Simulation summary

At the DFT-r2SCAN level, Co5ZnGe3 in P63/mcm shows a plasma frequency of 3.08 eV, a rms Fermi velocity of 3.19 ×10⁵ m/s, a resistivity times mean free path of 21.2 ×10⁻¹⁶ Ω m², a lowest plasma frequency of 2.83 eV, a highest plasma frequency of 3.51 eV and a resistivity times mean free path along best axis of 14.3 ×10⁻¹⁶ Ω m².

According to DFT-r2SCAN, tetragonal Sc2Sr2Ge2O in #139 has a plasma frequency of 0.77 eV, a rms Fermi velocity of 3.85 ×10⁵ m/s, a resistivity times mean free path of 398 ×10⁻¹⁶ Ω m², a lowest plasma frequency of 0.19 eV, a highest plasma frequency of 0.93 eV and a resistivity times mean free path along best axis of 278 ×10⁻¹⁶ Ω m².

According to DFT-r2SCAN, tetragonal AlRu4Si3 in #139 has a plasma frequency of 5.99 eV, a rms Fermi velocity of 10.2 ×10⁵ m/s, a resistivity times mean free path of 14.4 ×10⁻¹⁶ Ω m², a lowest plasma frequency of 5.85 eV, a highest plasma frequency of 6.06 eV and a resistivity times mean free path along best axis of 14.0 ×10⁻¹⁶ Ω m².

At the DFT-r2SCAN level, monoclinic BiBa3O6 in #14 shows a plasma frequency of 0.72 eV, a rms Fermi velocity of 1.02 ×10⁵ m/s, a resistivity times mean free path of 105 ×10⁻¹⁶ Ω m², a lowest plasma frequency of 0.60 eV, a highest plasma frequency of 0.82 eV and a resistivity times mean free path along best axis of 92.9 ×10⁻¹⁶ Ω m².